DFT results

At the DD-r²SCAN level, Nb on Hf's site next to Si on Hf's site in monoclinic HfO2 (space group P21/c) (net spin 1 μB at charge -2 and 2 μB at charge -3) (remark: may be a broken-symmetry spin state; the pair isn't bound at some charges) shows a total mass-weighted distortion ΔQ (-2/-3) of 1.82 amu^½ Å and a ΔR_max between charge states -2 and -3 of 0.12 Å.
According to HSE06 on r²SCAN geometries, an O atom (bonded to 2 In and 1 Zn; to 2 In and 2 Zn without the defect; 1.64 Å from the defect) at interstitial H (charge +1; as a hydroxyl; nearest metals Zn at 2.2 Å, Zn at 2.5 Å, In at 2.7 Å, In at 2.8 Å and Zn at 2.8 Å) in amorphous oxide of In and Zn in the atomic ratio 1:3 (remark: such values missed their lab check; a learned potential made the glass) has a ¹⁷O quadrupolar coupling constant C_Q of 3.06 MHz.
According to r²SCAN+rVV10//rev-vdW-DF2, the reaction Co(tmeda)Cl* + Al(C2H5)3Cl* → Co(tmeda)(C2H5)Cl* + Al(C2H5)2Cl* on Al/Co-terminated CoAl(110) (tmeda: tetramethylethylenediamine) (remark: this method puts whole depositions too far uphill; the energy of spin polarization is rev-vdW-DF2's; the program warned about an electronic state; the slab's lower magnetic state isn't used) has a reaction energy relative to isolated adsorbed species, without coadsorbate interactions of 0.44 eV.
According to r²SCAN+rVV10, Li-Y co-doped wurtzite ZnO with 8.33% Li and 8.33% Y on the cation sites (zero pressure, one Zn40Li4Y4O48 SQS) has an O effective coordination number of 3.9 and a mean bond length of oxygen atoms of 1.985 Å.
At the HSE06 ΔSCF on r²SCAN+rVV10 geometries level, a surface O atom (bonded to Si, and to Zn of the adsorbate; 0.3 Å below the adsorbate-free surface's top heavy atom) beside the adsorbed product of the step O-ZnMe* + H → O-Zn(CH2)* + H2 (earlier: ZnMe2 binds at O-H and loses Me as CH4) on (101) surface of α-cristobalite SiO2 with a single-silanol density of 4.9 nm⁻² (at a coverage of 0.61/nm²) (remark: its lab check passed, but had no case like this; the product may have lower forms) shows a BE(O 1s) relative to E_vac of the surface prior to adsorption (single-line experimental calibration) of 536.69 eV and an O 1s relative binding energy (substrate line set to zero) of -1.26 eV.
According to DD-r²SCAN + one-dimensional multiphonon theory with HSE06 coupling, a F_i-C_Si pair in 4H-silicon carbide (space group #186) (Si_h site, net magnetic moment 1 μB at q = 0 and 0 μB at q = -1, not the lowest-energy form but a metastable one at q = -1) (remark: one charge is never the lowest (negative U); the pair isn't bound at some charges; from an extrapolated curve; other routes probably dominate; such values missed their lab check badly, and real capture can be far faster) has a hole capture cross section by direct multiphonon emission at 300 K for the defect in charge state -1 of 1.6e-21 cm².
At the rev-vdW-DF2 level, the reaction Si3H8* + I* → SiH3SiH2SiH2* + HI* on Mo/Si-terminated tetragonal MoSi2(110) shows a TS Si···H distance (bond cleavage) of 2.44 Å, a r(H···I) of the newly forming bond in the transition structure of 1.68 Å, an abs(ν_imag) at the TS, rigid slab of 101 cm⁻¹, a net Bader charge of the adsorbate at the transition state of -0.68 e and a ZPE difference between transition state and initial state of -0.10 eV.
At the PBE0-D3(BJ)/SMD//B3LYP-D4 level, wet-chemical oxidation of the Ge–Ge bond in the germanium model Ge(GeH3)(OH)2-GeH3 with aqueous Br2 as the oxidant (single-step oxidation in 1 M etchant, 3 extra water molecules treated explicitly) (remark: this method missed its lab check) shows a Gibbs free energy of association of the separated reactants into the reactant complex at 25 °C of 24.1 kJ mol⁻¹, a relative Gibbs energy of the TS referenced to separated reactants (2 Ge-Br bonds formed, Ge-Ge bond broken, Br-Br bond broken, 25 °C) of 54.3 kJ mol⁻¹ and a Gibbs free energy of the product complex relative to the separated reactants at 25 °C of -227.7 kJ mol⁻¹.